Simulation summary

Formula	Space group	Case	Theory	Electronic permittivity by independent particles
CoCa2H5	I4mm, #107	gap: HSE06, wavelength: 589, thickness: 500	r2SCAN with independent particles and HSE06's gap	6.05
BiYTe3	P3m1, #156	gap: HSE06, wavelength: 589, thickness: 500	r2SCAN with independent particles and HSE06's gap	13.37
Pb2AgBS4	I-42m, #121	gap: HSE06, wavelength: 589, thickness: 500	r2SCAN+rVV10 with independent particles and HSE06's gap	12.23
ScLaSe3	Pnma, #62	gap: HSE06, wavelength: 589, thickness: 500	r2SCAN+rVV10 with independent particles and HSE06's gap	7.75
PdK2Br6	Fm-3m, #225	gap: HSE06, wavelength: 589, thickness: 500	r2SCAN+rVV10 with independent particles and HSE06's gap	5.61
IrLiRb2F6	Fm-3m, #225	gap: HSE06, wavelength: 589, thickness: 500	r2SCAN with independent particles and HSE06's gap	2.49
GaBeAsTe	P1, #1	gap: HSE06, wavelength: 589, thickness: 500	r2SCAN with independent particles and HSE06's gap	8.69
BiPbCsBr6	P2_1, #4	gap: HSE06, wavelength: 589, thickness: 500	r2SCAN+rVV10 with independent particles and HSE06's gap	4.59
BaBiO2I	Cmcm	gap: HSE06, wavelength: 589, thickness: 500	r2SCAN+rVV10 with independent particles and HSE06's gap	4.50
MnAgF3	Cmcm, #63	gap: HSE06, wavelength: 589, thickness: 500	r2SCAN+U with independent particles and HSE06's gap	2.76
Al3CrO6	R3	gap: HSE06, wavelength: 589, thickness: 500	r2SCAN+U with independent particles and HSE06's gap	3.35
Au4BrCl3	Pmm2	gap: HSE06, wavelength: 589, thickness: 500	r2SCAN+D4 with independent particles and HSE06's gap	5.13
BaTa2O6	P-31m	gap: HSE06, wavelength: 589, thickness: 500	r2SCAN with independent particles and HSE06's gap	3.67
LuBiO3	Pnma	gap: HSE06, wavelength: 589, thickness: 500	r2SCAN with independent particles and HSE06's gap	5.20
CaAgP	Pnma	gap: HSE06, wavelength: 589, thickness: 500	r2SCAN with independent particles and HSE06's gap	11.02
CuYBaSe3	Cmcm, #63	gap: HSE06, wavelength: 589, thickness: 500	r2SCAN with independent particles and HSE06's gap	6.41
Ba7O2H7Cl3	R3m	gap: HSE06, wavelength: 589, thickness: 500	r2SCAN+rVV10 with independent particles and HSE06's gap	3.56
MnTiB2O6	R-3, #148	gap: HSE06, wavelength: 589, thickness: 500	r2SCAN+U with independent particles and HSE06's gap	4.08
FeCsO2	I-42d, #122	gap: own, wavelength: 589, thickness: 500	r2SCAN+U with independent particles and r2SCAN+U's gap	3.98
alpha-AlBaF5	-	gap: HSE06, wavelength: 589, thickness: 500	r2SCAN with independent particles and HSE06's gap	2.17
ZrScNa3Se5	Cm, #8	gap: HSE06, wavelength: 589, thickness: 500	r2SCAN with independent particles and HSE06's gap	6.92
TiCs2S3	Cmcm, #63	gap: HSE06, wavelength: 589, thickness: 500	r2SCAN+rVV10 with independent particles and HSE06's gap	4.96
SnPtI6	R3, #146	gap: HSE06, wavelength: 589, thickness: 500	r2SCAN+rVV10 with independent particles and HSE06's gap	9.19
TeOF2	P4_1, #76	gap: HSE06, wavelength: 589, thickness: 500	r2SCAN+rVV10 with independent particles and HSE06's gap	3.31
Er4Ba3O9	R3, #146	gap: HSE06, wavelength: 589, thickness: 500	PBE with independent particles and HSE06's gap	3.89
MoSCl	P-1, #2	gap: HSE06, wavelength: 589, thickness: 500	r2SCAN with independent particles and HSE06's gap	9.86
β-V2Mn2O7	C2/m, #12	gap: HSE06, wavelength: 589, thickness: 500	r2SCAN+U with independent particles and HSE06's gap	5.44
Bi2AlTe2Br5	P-1	gap: HSE06, wavelength: 589, thickness: 500	r2SCAN+D4 with independent particles and HSE06's gap	6.96
Zr4Se9S3	Pm, #6	gap: HSE06, wavelength: 589, thickness: 500	r2SCAN+rVV10 with independent particles and HSE06's gap	9.35
Lu3CsAs2Se2	R-3m, #166	gap: HSE06, wavelength: 800, thickness: 500	r2SCAN+rVV10 with independent particles and HSE06's gap	8.81
Li2ZnSiS4	I-4	gap: HSE06, wavelength: 1030, thickness: 500	r2SCAN+rVV10 with independent particles and HSE06's gap	4.51
Pd2NaCs3H4	Cmcm, #63	gap: HSE06, wavelength: 589, thickness: 500	r2SCAN with independent particles and HSE06's gap	5.29